DFT results

- B4 zinc oxide, pair made of gallium on the zinc site and a zinc monovacancy (Ga(Zn)–V(Zn)), net spin 1 μB at charge 0 and 0 μB at charge -1: HISS (remark: such values missed their lab check) vertical emission energy if radiative (electron capture at charge 0) 1.05 eV, vertical photoionization energy (electron release from charge -1) 3.05 eV, vertical emission energy if radiative (hole capture at charge -1) 0.41 eV, vertical photoionization energy (hole release from charge 0) 2.41 eV
- IGZO [P2/m], pair made of tin on the gallium site and a gallium monovacancy (Sn(Ga)–V(Ga)), with its cations ordered, net spin 2 μB at charge 0 and 1 μB at charge -1: HISS (remark: one charge is never the lowest (negative U); the spin is unsure; such values missed their lab check) vertical emission energy if radiative (electron capture at charge 0) 0.97 eV, vertical photoionization energy (electron release from charge -1) 3.59 eV, vertical emission energy if radiative (hole capture at charge -1) 0.45 eV, vertical photoionization energy (hole release from charge 0) 3.07 eV
- low quartz (silica), oxygen divacancy (V(O)–V(O)), net spin 1 μB at charge +1 and 0 μB at charge 0, in a metastable form at charge +1: DD-r2SCAN (remark: one charge is never the lowest (negative U); such values missed their lab check) vertical emission energy if radiative (electron capture at charge +1) 4.82 eV, vertical photoionization energy (electron release from charge 0) 9.24 eV, vertical emission energy if radiative (hole capture at charge 0) 1.34 eV, vertical photoionization energy (hole release from charge +1) 5.76 eV
- ordered Hf0.5Zr0.5O2 [Pc], lanthanum on the hafnium site (La(Hf)), net spin 2 μB at charge +1 and 1 μB at charge 0: DFT-r2SCAN (remark: the same atoms are lower as another defect; such energies were too low in their lab check) vertical emission energy if radiative (electron capture at charge +1) 3.54 eV
- wurtzite gallium nitride, pair made of phosphorus on the nitrogen site and the fluorine interstitial (P(N)–F(i)), net spin 1 μB at charge 0 and 0 μB at charge -1: DD-r2SCAN (remark: one charge is never the lowest (negative U); such values missed their lab check) vertical emission energy if radiative (electron capture at charge 0) 1.31 eV, vertical photoionization energy (electron release from charge -1) 3.01 eV, vertical emission energy if radiative (hole capture at charge -1) 0.68 eV, vertical photoionization energy (hole release from charge 0) 2.38 eV
- monoclinic ZrO2 [P21/c], interstitial C, net spin 0 μB at charge +4 and 1 μB at charge +3, in a metastable form at charge +3: HISS (remark: one charge is never the lowest (negative U); the host also self-traps holes; such values missed their lab check) vertical emission energy if radiative (hole capture at charge +3) 1.39 eV, vertical photoionization energy (hole release from charge +4) 5.39 eV
- diamond (carbon), tin–vacancy pair (Sn(C)–V(C)), net spin 1 μB at charge +1 and 2 μB at charge 0: DFT-r2SCAN (remark: such energies were too low in their lab check) vertical emission energy if radiative (electron capture at charge +1) 3.89 eV, vertical photoionization energy (hole release from charge +1) 0.47 eV
- monoclinic hafnium oxide [P21/c], pair made of carbon on the oxygen site and an oxygen monovacancy (C(O)–V(O)), on the O site with 4 Hf neighbours at a mean 2.20 Å and the O site with 3 Hf neighbours at a mean 2.08 Å, net spin 0 μB at charge +2 and 1 μB at charge +1, in a metastable form at charge +2: DFT-r2SCAN (remark: one charge is never the lowest (negative U); a lower electronic state was found; such energies were too low in their lab check) vertical emission energy if radiative (electron capture at charge +2) 0.42 eV
- 3C-silicon carbide [F-43m], molybdenum on the silicon site (Mo(Si)), net spin 0 μB at charge +2 and 1 μB at charge +1: DD-r2SCAN (remark: such values missed their lab check) vertical emission energy if radiative (electron capture at charge +2) 1.54 eV, vertical photoionization energy (electron release from charge +1) 2.21 eV, vertical emission energy if radiative (hole capture at charge +1) 0.39 eV, vertical photoionization energy (hole release from charge +2) 1.06 eV
- diamond cubic silicon [Fd-3m], pair made of antimony at a substitutional site and the carbon interstitial (Sb(Si)–C(i)), net spin 0 μB at charge +1 and 1 μB at charge 0: HISS (remark: such values missed their lab check) vertical emission energy if radiative (electron capture at charge +1) 0.43 eV, vertical photoionization energy (electron release from charge 0) 0.74 eV, vertical emission energy if radiative (hole capture at charge 0) 0.68 eV, vertical photoionization energy (hole release from charge +1) 1.00 eV
- theta-alumina, nitrogen on the oxygen site (N(O)), on the O site with 4 Al neighbours at a mean 1.93 Å, net spin 1 μB at charge 0 and 0 μB at charge -1, in a metastable form at charge 0: DFT-r2SCAN (remark: such energies were too low in their lab check) vertical emission energy if radiative (electron capture at charge 0) 2.81 eV, vertical photoionization energy (hole release from charge 0) 2.76 eV
- cubic indium oxide, pair made of nitrogen on the oxygen site and an oxygen monovacancy (N(O)–V(O)), net spin 1 μB at charge +2 and 0 μB at charge +1, in a metastable form at charge +2: DD-r2SCAN (remark: one charge is never the lowest (negative U); such values missed their lab check) vertical emission energy if radiative (electron capture at charge +2) 0.83 eV, vertical photoionization energy (electron release from charge +1) 3.03 eV
- magnesium oxide [Fm-3m], rhodium on the magnesium site (Rh(Mg)), net spin 1 μB at charge 0 and 2 μB at charge -1: HISS (remark: such values missed their lab check) vertical emission energy if radiative (electron capture at charge 0) 1.01 eV, vertical photoionization energy (electron release from charge -1) 4.39 eV, vertical emission energy if radiative (hole capture at charge -1) 3.42 eV, vertical photoionization energy (hole release from charge 0) 6.81 eV
- diamond-cubic germanium [Fd-3m], palladium at a substitutional site (Pd(Ge)), net spin 0 μB at charge 0 and 1 μB at charge -1: DD-r2SCAN (remark: the spin is unsure; such values missed their lab check) vertical emission energy if radiative (electron capture at charge 0) 0.20 eV, vertical photoionization energy (electron release from charge -1) 0.42 eV, vertical emission energy if radiative (hole capture at charge -1) 0.28 eV, vertical photoionization energy (hole release from charge 0) 0.50 eV
- zinc-blende Si0.5Ge0.5, pair made of phosphorus on the silicon site and a silicon monovacancy (P(Si)–V(Si)), an ordered alloy, net spin 0 μB at charge +1 and 1 μB at charge 0: DFT-HSE06 (remark: the same atoms are lower as another defect; the spin is unsure; such energies were too low in their lab check) vertical emission energy if radiative (electron capture at charge +1) 0.82 eV, vertical photoionization energy (electron release from charge 0) 1.03 eV, vertical emission energy if radiative (hole capture at charge 0) 0.06 eV, vertical photoionization energy (hole release from charge +1) 0.27 eV
- CuAu-I ordered In0.5Ga0.5As, tantalum on the gallium site (Ta(Ga)), net spin 0 μB at charge +2 and 1 μB at charge +1: DD-r2SCAN (remark: such values missed their lab check) vertical emission energy if radiative (electron capture at charge +2) 0.40 eV, vertical photoionization energy (electron release from charge +1) 0.64 eV, vertical photoionization energy (hole release from charge +2) 0.26 eV
- Si2N2O [Cmc21], P on Si's site, net spin 1 μB at charge 0 and 0 μB at charge -1: DFT-HSE06 (remark: one charge is never the lowest (negative U); it has rearranged away from the named sites; such energies were too low in their lab check) vertical emission energy if radiative (electron capture at charge 0) 0.27 eV, vertical photoionization energy (electron release from charge -1) 5.22 eV, vertical emission energy if radiative (hole capture at charge -1) 1.38 eV, vertical photoionization energy (hole release from charge 0) 6.33 eV
- hafnon (hafnium silicate), tin on the hafnium site (Sn(Hf)), net spin 1 μB at charge -1 and 0 μB at charge -2: HISS (remark: one charge is never the lowest (negative U); such values missed their lab check) vertical emission energy if radiative (electron capture at charge -1) 0.99 eV, vertical photoionization energy (electron release from charge -2) 3.82 eV, vertical emission energy if radiative (hole capture at charge -2) 4.38 eV, vertical photoionization energy (hole release from charge -1) 7.21 eV
- tetragonal SrTiO3 [I4/mcm], Cu on Ti's site, net spin 1 μB at charge +2 and 0 μB at charge +1: DFT-HSE06 (remark: a lower electronic state was found; depends on the cell's size; may include a distortion of the host itself; such energies were too low in their lab check) vertical emission energy if radiative (electron capture at charge +2) 1.34 eV, vertical photoionization energy (hole release from charge +2) 2.02 eV
- monoclinic gallium oxide, gold on the gallium site (Au(Ga)), on the Ga site with 6 O neighbours at a mean 2.00 Å, net spin 1 μB at charge -1 and 0 μB at charge -2: DFT-r2SCAN (remark: it has rearranged away from the named sites; the host also self-traps holes; such energies were too low in their lab check) vertical emission energy if radiative (hole capture at charge -2) 1.25 eV
- zinc-blende GaP [F-43m], interstitial P, net spin 0 μB at charge +1 and 1 μB at charge 0, in a metastable form at charge +1: DD-r2SCAN (remark: such values missed their lab check) vertical emission energy if radiative (electron capture at charge +1) 1.69 eV, vertical photoionization energy (electron release from charge 0) 2.18 eV, vertical emission energy if radiative (hole capture at charge 0) 0.17 eV, vertical photoionization energy (hole release from charge +1) 0.67 eV
- cubic Y2O3 [Ia-3], Al on Y's site, on the Y site with 6 O neighbours at a mean 2.28 Å, net spin 1 μB at charge +1 and 0 μB at charge 0: HISS (remark: such values missed their lab check) vertical emission energy if radiative (electron capture at charge +1) 3.59 eV, vertical photoionization energy (electron release from charge 0) 6.34 eV
- rutile titanium dioxide, tungsten on the titanium site (W(Ti)), net spin 0 μB at charge +2 and 1 μB at charge +1: HISS (remark: depends on the cell's size; the host also self-traps holes; such values missed their lab check) vertical emission energy if radiative (hole capture at charge +1) 2.26 eV
- hexagonal lanthanum oxide [P-3m1], carbon on the oxygen site (C(O)), net spin 1 μB at charge +3 and 2 μB at charge +2, in a metastable form at charge +3: HISS (remark: one charge is never the lowest (negative U); the host also self-traps holes; such values missed their lab check) vertical emission energy if radiative (hole capture at charge +2) 1.12 eV, vertical photoionization energy (hole release from charge +3) 3.71 eV